Calculations on hexagonal CaNi₄Cu in P6̄m2, hexagonal with r²SCAN yield a V_zz(Ca) of 2.13 ×10²¹ V/m², a η_Q(Ca) of 0.00, a magnitude of e²qQ/h at the Ca site of 2.10 MHz, a highest Ca NQR frequency of 0.451 MHz, a V_zz(Cu) of -4.32 ×10²¹ V/m² and a η_Q(Cu) of 0.00.